First-principles data

At the r2SCAN+rVV10, against HSE06's band edges level, substitutional Te on the I site in gamma-CuI shows a dopant acceptor level above the valence-band top of 0.36 eV and a defect's deepest level, from the nearer band edge of 0.36 eV. At the r2SCAN, against HSE06's band edges level, substitutional N on the O site in 3R-AgAlO2 shows a dopant acceptor level above the valence-band top of 1.18 eV and a defect's deepest level, from the nearer band edge of 1.18 eV. At the r2SCAN+rVV10, against HSE06's band edges level, substitutional K on the Ba site in Ba2SiSe4 (P2_1/m) shows a dopant acceptor level above the valence-band top of 0.65 eV and a defect's deepest level, from the nearer band edge of 0.65 eV. According to a hydrogen-like model (on r2SCAN's band mass), substitutional Li on the Be site in zinc beryllium sulfide (ZnBeS2) (Pmc2_1) (remark: a hydrogen-like estimate) has a dopant acceptor level above the valence-band top of 0.14 eV and a defect's deepest level, from the nearer band edge of 0.14 eV.